amorphous 58ZrO2-37PbO-5BaO (mol%) by r2SCAN+rVV10 (remark: a learned potential made the glass) -> harmonic heat capacity (500 K) 0.365 J/(g K), harmonic heat capacity (600 K) 0.375 J/(g K)
amorphous 85.7SiO2-14.3P2O5 (mol%) by r2SCAN+rVV10 (remark: a learned potential made the glass) -> harmonic heat capacity (100 K) 0.266 J/(g K), harmonic heat capacity (150 K) 0.413 J/(g K), harmonic heat capacity (200 K) 0.537 J/(g K), harmonic heat capacity (250 K) 0.642 J/(g K), harmonic heat capacity (300 K) 0.731 J/(g K), harmonic heat capacity (400 K) 0.868 J/(g K)
amorphous Ge23As7Se39S31 by r2SCAN+rVV10 (remark: a learned potential made the glass) -> harmonic heat capacity (100 K) 0.238 J/(g K), harmonic heat capacity (150 K) 0.297 J/(g K), harmonic heat capacity (200 K) 0.332 J/(g K), harmonic heat capacity (250 K) 0.352 J/(g K), harmonic heat capacity (300 K) 0.365 J/(g K), harmonic heat capacity (400 K) 0.378 J/(g K)
amorphous B55C33N12 (density 3.109 g/cm³) by r2SCAN+rVV10 (remark: a learned potential made the glass; the glass is under strong stress) -> harmonic heat capacity (500 K) 1.41 J/(g K), harmonic heat capacity (600 K) 1.58 J/(g K)
amorphous Ta52Y37Si11 oxide by r2SCAN+rVV10 (remark: a learned potential made the glass) -> harmonic heat capacity (100 K) 0.148 J/(g K), harmonic heat capacity (150 K) 0.219 J/(g K), harmonic heat capacity (200 K) 0.274 J/(g K), harmonic heat capacity (250 K) 0.315 J/(g K), harmonic heat capacity (300 K) 0.346 J/(g K), harmonic heat capacity (400 K) 0.387 J/(g K)
amorphous Si0.69Mg0.31O0.461N0.819 by r2SCAN+rVV10 (remark: a learned potential made the glass) -> harmonic heat capacity (100 K) 0.216 J/(g K), harmonic heat capacity (150 K) 0.382 J/(g K), harmonic heat capacity (200 K) 0.527 J/(g K), harmonic heat capacity (250 K) 0.650 J/(g K), harmonic heat capacity (300 K) 0.751 J/(g K), harmonic heat capacity (400 K) 0.898 J/(g K)
amorphous Ge46Te14S40 by r2SCAN+rVV10 (remark: a learned potential made the glass) -> harmonic heat capacity (100 K) 0.242 J/(g K), harmonic heat capacity (150 K) 0.300 J/(g K), harmonic heat capacity (200 K) 0.331 J/(g K), harmonic heat capacity (250 K) 0.349 J/(g K), harmonic heat capacity (300 K) 0.360 J/(g K), harmonic heat capacity (400 K) 0.372 J/(g K)
amorphous 64.2SnO2-23.5In2O3-12.3SiO2 (mol%) by r2SCAN+rVV10 (remark: a learned potential made the glass) -> harmonic heat capacity (500 K) 0.453 J/(g K), harmonic heat capacity (600 K) 0.469 J/(g K)
amorphous 23.5La2O3-40.7TiO2-35.8HfO2 (mol%) by r2SCAN+rVV10 (remark: a learned potential made the glass) -> harmonic heat capacity (500 K) 0.423 J/(g K), harmonic heat capacity (600 K) 0.436 J/(g K)
amorphous Ge32As29Se39 by r2SCAN+rVV10 (remark: a learned potential made the glass) -> harmonic heat capacity (500 K) 0.322 J/(g K), harmonic heat capacity (600 K) 0.324 J/(g K)
amorphous Sb43S57 by r2SCAN+rVV10 (remark: a learned potential made the glass) -> harmonic heat capacity (500 K) 0.344 J/(g K), harmonic heat capacity (600 K) 0.347 J/(g K)
amorphous Si95B5 oxynitride with 95% N by r2SCAN+rVV10 (remark: a learned potential made the glass) -> harmonic heat capacity (500 K) 0.964 J/(g K), harmonic heat capacity (600 K) 1.04 J/(g K)
amorphous 51.1ZnO-31.9GeO2-6.4Ga2O3-10.6WO3 (mol%) by r2SCAN+rVV10 (remark: a learned potential made the glass) -> harmonic heat capacity (500 K) 0.539 J/(g K), harmonic heat capacity (600 K) 0.558 J/(g K)
amorphous Ag20Ge19Si11S50 by r2SCAN+rVV10 (remark: a learned potential made the glass) -> harmonic heat capacity (100 K) 0.259 J/(g K), harmonic heat capacity (150 K) 0.327 J/(g K), harmonic heat capacity (200 K) 0.368 J/(g K), harmonic heat capacity (250 K) 0.394 J/(g K), harmonic heat capacity (300 K) 0.410 J/(g K), harmonic heat capacity (400 K) 0.429 J/(g K)
amorphous Zn63In24Ga13 oxide by r2SCAN+rVV10 (remark: a learned potential made the glass) -> harmonic heat capacity (100 K) 0.212 J/(g K), harmonic heat capacity (150 K) 0.301 J/(g K), harmonic heat capacity (200 K) 0.367 J/(g K), harmonic heat capacity (250 K) 0.415 J/(g K), harmonic heat capacity (300 K) 0.449 J/(g K), harmonic heat capacity (400 K) 0.491 J/(g K)
amorphous Fe40B30Co30 by r2SCAN (remark: a learned potential made the glass) -> harmonic heat capacity (500 K) 0.535 J/(g K), harmonic heat capacity (600 K) 0.547 J/(g K)
amorphous Ge41As25Se34 by r2SCAN+rVV10 (remark: a learned potential made the glass) -> harmonic heat capacity (100 K) 0.224 J/(g K), harmonic heat capacity (150 K) 0.271 J/(g K), harmonic heat capacity (200 K) 0.294 J/(g K), harmonic heat capacity (250 K) 0.306 J/(g K), harmonic heat capacity (300 K) 0.314 J/(g K), harmonic heat capacity (400 K) 0.321 J/(g K)
amorphous Si0.92B0.08O0.603N0.905 by r2SCAN+rVV10 (remark: a learned potential made the glass) -> harmonic heat capacity (100 K) 0.193 J/(g K), harmonic heat capacity (150 K) 0.345 J/(g K), harmonic heat capacity (200 K) 0.484 J/(g K), harmonic heat capacity (250 K) 0.606 J/(g K), harmonic heat capacity (300 K) 0.710 J/(g K), harmonic heat capacity (400 K) 0.869 J/(g K)
amorphous Sb31Se56S13 by r2SCAN+rVV10 (remark: a learned potential made the glass) -> harmonic heat capacity (100 K) 0.213 J/(g K), harmonic heat capacity (150 K) 0.247 J/(g K), harmonic heat capacity (200 K) 0.263 J/(g K), harmonic heat capacity (250 K) 0.272 J/(g K), harmonic heat capacity (300 K) 0.277 J/(g K), harmonic heat capacity (400 K) 0.282 J/(g K)
amorphous Ge32As24Te44 by r2SCAN+rVV10 (remark: a learned potential made the glass) -> harmonic heat capacity (500 K) 0.253 J/(g K), harmonic heat capacity (600 K) 0.254 J/(g K)
amorphous W52Zr48 by r2SCAN (remark: a learned potential made the glass) -> harmonic heat capacity (100 K) 0.130 J/(g K), harmonic heat capacity (150 K) 0.154 J/(g K), harmonic heat capacity (200 K) 0.164 J/(g K), harmonic heat capacity (250 K) 0.169 J/(g K), harmonic heat capacity (300 K) 0.172 J/(g K), harmonic heat capacity (400 K) 0.175 J/(g K)
amorphous 29In2O3·46.5ZnO·24.5SnO2 by r2SCAN+rVV10 (remark: a learned potential made the glass) -> harmonic heat capacity (100 K) 0.180 J/(g K), harmonic heat capacity (150 K) 0.260 J/(g K), harmonic heat capacity (200 K) 0.321 J/(g K), harmonic heat capacity (250 K) 0.365 J/(g K), harmonic heat capacity (300 K) 0.396 J/(g K), harmonic heat capacity (400 K) 0.435 J/(g K)
amorphous 82.4SiO2-17.6K2O (mol%) by r2SCAN+rVV10 (remark: a learned potential made the glass; the cells have voids) -> harmonic heat capacity (100 K) 0.323 J/(g K), harmonic heat capacity (150 K) 0.458 J/(g K), harmonic heat capacity (200 K) 0.566 J/(g K), harmonic heat capacity (250 K) 0.656 J/(g K), harmonic heat capacity (300 K) 0.730 J/(g K), harmonic heat capacity (400 K) 0.843 J/(g K)
amorphous Ge36Si27Te37 by r2SCAN+rVV10 (remark: a learned potential made the glass) -> harmonic heat capacity (100 K) 0.194 J/(g K), harmonic heat capacity (150 K) 0.236 J/(g K), harmonic heat capacity (200 K) 0.261 J/(g K), harmonic heat capacity (250 K) 0.275 J/(g K), harmonic heat capacity (300 K) 0.284 J/(g K), harmonic heat capacity (400 K) 0.294 J/(g K)